crystal	system	method	remark	result
M-phase (P21/c) ZrO2 (001) film with 6 layers of metal ions and vacuum on both sides	(2×1) surface supercell, unpassivated, 1 La_Zr + 1 F_O per 54 Å², dopants in the subsurface (second) cation layer	PBEsol on r2SCAN+rVV10 geometries	not checked against measurements	lanthanum dissolution energy (hexagonal La2O3 + HF in, monoclinic ZrO2 + H2O out) -1.034 eV per La; doping-induced change in the vacuum level difference (dopant-side surface minus opposite surface) 0.32 eV
slab model of the tetragonal Hf0.5Zr0.5O2 (101) surface (P42/nmc, free-standing, 6 cation layers)	indexed on a 3.6 × 3.6 × 5.2 Å cell, Hf and Zr in alternate planes, with 2 H2O taken up on each face, doped with 1 La for Hf and 1 interstitial H per 45 Å² cell, dopants in the outermost cation layer at the face with the higher vacuum level before doping	one-shot HSE06 on r2SCAN+rVV10 orbitals and geometries	not checked against measurements	E_sol (from H2O and hexagonal La2O3, releasing m-HfO2) -1.577 eV per La